First-principles data

r2SCAN+rVV10 run on Ga-substituted wurtzite Al0.75Sc0.25N (16.7% cation-site substitution), stress-free, one quasi-random Al28Sc12Ga8N48 cell, single domain (remark: not checked against measurements) finished: piezoelectric modulus e33 = 2.02 C/m², piezoelectric modulus e31 = -0.67 C/m², piezoelectric modulus e15 = -0.28 C/m², effective piezoelectric stress coefficient e31,f of a clamped film = -1.66 C/m²
optB88-vdW//r2SCAN+rVV10 run on bare TiN(100), full inhibitor layer of butyltrihydroxysilane (bound by Si(nBu)(OH)3 → SiC4H11O3* + ½ H2), 1.78 nm² cell, 5.6 molecules per nm² (remark: r2SCAN+rVV10 missed its lab check on layers' densities and losses; its electronic state is in doubt) finished: mean per-molecule reaction energy (ΔE) = -3.03 eV, ΔE_rxn for re-adsorbing the most weakly bound molecule = -3.05 eV
PBE0-D3(BJ) run on gas-phase reaction [CuEt]2 → 2 CuEt (remark: not checked against measurements; the dimer is a loose pair) finished: Δ_dissH(298 K) = 108.4 kJ/mol, ΔS(298 K, 1 bar) for the reaction = 179 J/(mol K)
ωB97M-V//ωB97X-D3(BJ) run on gaseous ZnCpEt, name: (cyclopentadienyl)(ethyl)zinc (remark: not checked against measurements; the ion is at best metastable) finished: adiabatic EA with rearrangement of the anion = -0.22 eV, vertical detachment energy of the rearranged negative ion = 0.90 eV
r2SCAN+rVV10//rev-vdW-DF2 run on CH2CHCHO* → CH2CHCO* + H* on Rh(111) (remark: not checked against measurements; the slab's lower magnetic state isn't used) finished: ΔE_rxn (species adsorbed separately) = -0.28 eV
LAK on r2SCAN geometries run on GaAs (space group F-43m) doped with Zn to 1.4×10²¹ cm⁻³ (6.25% substitution of Ga), periodic array of neutral dopants, at the undoped r2SCAN lattice, no spin-orbit coupling (remark: the same calculation in HSE06 missed its lab check) finished: calculated shift in bandgap energy from the undoped to the doped crystal (host-like band edges) = -0.020 eV
DFT (r2SCAN) run on a-In-Ga-O (cation ratio In:Ga = 3:1), O atom (bonded to 3 In; 2.72 Å from the defect) at an O vacancy (charge +2; the missing O was bonded to 3 In; nearest metals In at 2.2 Å, In at 2.3 Å, In at 2.3 Å, In at 3.6 Å and In at 3.6 Å) (remark: such values missed their lab check; a learned potential made the glass) finished: ¹⁷O quadrupole coupling constant (C_Q) = 2.82 MHz, electric-field-gradient (EFG) asymmetry η = 0.32
DD-r2SCAN run on 4H-SiC, interstitial rhodium atom, net spin 1 μB at charge +2 and 2 μB at charge +1 (remark: the spin is unsure; the carrier changes its orbital on the way; from an extrapolated curve; such barriers missed their lab check, and real ones can be far lower) finished: classical barrier for hole capture at charge state +1 (configuration-coordinate diagram) = 0.27 eV
LAK on r2SCAN geometries run on amorphous In-Zn oxide (In:Zn = 5:1), O atom (bonded to 3 In; 3.46 Å from the defect) at interstitial H (charge +1; as a hydroxyl; nearest metals In at 2.5 Å, In at 2.6 Å, In at 2.7 Å, In at 2.9 Å and In at 3.0 Å) (remark: such values missed their lab check; a learned potential made the glass) finished: ¹⁷O quadrupole coupling constant (C_Q) = 4.47 MHz
LAK on r2SCAN geometries run on amorphous In-Ga-Zn-O (In:Ga:Zn = 5:1:6), O atom (bonded to 2 In and 2 Zn; 2.42 Å from the defect) at an O vacancy holding two H (charge +2; as one H on metal and a hydroxyl; the missing O was bonded to 1 In and 3 Zn; nearest metals Zn at 1.8 Å, In at 2.0 Å, Zn at 2.4 Å, Zn at 2.4 Å and In at 3.6 Å) (remark: such values missed their lab check; a learned potential made the glass; includes a lasting rearrangement of the glass) finished: ¹⁷O quadrupole coupling constant (C_Q) = -2.97 MHz
r2SCAN-D4//PBE0-D3(BJ) run on gas-phase reaction Cu(P(CH3)3)Cp → Cu(P(CH3)3) + Cp (remark: not checked against measurements) finished: heat of reaction, ΔH, at 298 K = 358.2 kJ/mol
r2SCAN + defect scattering theory run on HfSi2 (Cmcm), off-center Hf on the Si site, the 4c Si site whose nearest neighbor is Si at 2.39 Å (remark: not checked against measurements) finished: direction-averaged residual resistivity per atomic percent in the dilute limit = 30.8 μΩ cm per at.%, residual resistivity increase per at.% of defects along [100], dilute limit = 22.5 μΩ cm per at.%, b-axis residual resistivity per atomic percent in the dilute limit = 50.6 μΩ cm per at.%, dilute-limit defect resistivity per at.% for current along c = 19.2 μΩ cm per at.%
CCSD(T)//PBE0-D3(BJ) run on gas-phase reaction Ta(SiH3)Cl4 → TaCl4 + SiH3 (remark: not checked against measurements) finished: bond dissociation enthalpy at 298 K = 186.9 kJ/mol
PBEsol on HSE06 geometries run on tetragonal SrTiO3 (I4/mcm), vacancy of Ti, charge -1, spin 1/2, about C1 symmetry, nucleus: O with 1 O at 1.32 Å, 1 Ti at 2.39 Å and 4 Sr at 2.74 to 2.84 Å, 1.32 Å from the atom with the most spin (remark: this charge is never the stable one; the state is in doubt; some of the distortion may be the host's own; the sign means little, as η is near 1) finished: ¹⁷O quadrupolar coupling constant CQ = 13.6 MHz
r2SCAN with HSE06 band edges run on Ge-I, interstitial boron atom, in the growth that favours it most, with chemical potentials relative to the elements of -0.02 eV for B (remark: an unsure finite-size correction; a lower state may be missing; not checked against measurements) finished: defect formation energy at the valence band maximum (q = 0) = 4.28 eV, defect formation energy at the valence band maximum (q = -1) = 4.76 eV
r2SCAN on r2SCAN+rVV10 geometries run on unsupported 5-cation-layer HfO2 (101) slab cleaved from the tetragonal P42/nmc phase, indexed on a 3.6 × 3.6 × 5.2 Å cell, with 2 × (O replaced by NH) on each face per 45 Å² cell (remark: not checked against measurements) finished: E(parent bulk) − E(monoclinic P21/c bulk) = 147.5 meV per cation